DFT results

* trigonal sodium lead sulfide Na2PbS2 (space group P-3m1): HSE06 hybrid DFT calculated energy band gap 2.4 eV
* orthorhombic calcium bismuth oxide Ca2Bi2O7 (space group Imma): HSE06 hybrid DFT calculated energy band gap 1.9 eV
* Sc4Ti9C11 (space group C2/m): r2SCAN meta-GGA shear modulus of elasticity 135 GPa, Young's modulus 324 GPa
* cubic nickel oxide Ni7O8 (space group Fm-3m): HSE06 hybrid DFT formation enthalpy -1.4 eV atom⁻¹
* HfPt5Be (space group P4/mmm): r2SCAN meta-GGA magnetic moment per atom 0.0 μB per atom
* monoclinic MnAl7Nb8O31F (space group Pm): HSE06 hybrid DFT calculated energy band gap 2.9 eV
* orthorhombic ScMn5Ga7 intermetallic (space group Imm2), (001) surface: r2SCAN meta-GGA r²SCAN adsorption energy of H -0.50 eV, r²SCAN adsorption energy of Cl -1.74 eV, r2SCAN adsorption energy of H relative to that of Cl 1.24 eV
* triclinic CsCa3BiTi3Ta2O16 (space group P-1): HSE06 hybrid DFT calculated energy band gap 3.2 eV
* CdAl8B14 (space group P-6m2): r2SCAN meta-GGA formation enthalpy 0.0 eV atom⁻¹
* tetragonal CuGaSi2As4 (space group I-42m): HSE06 hybrid DFT calculated Eg (direct) 0.78 eV, calculated E_gap with SO coupling 0.51 eV
* Li2BiSbO6 (space group P2/c), (11-1) surface: r2SCAN meta-GGA surface energy 1.0 J/m^2
* triclinic K16Cd8OTe15 (space group P-1): r2SCAN+rVV10 formation enthalpy -1.0 eV atom⁻¹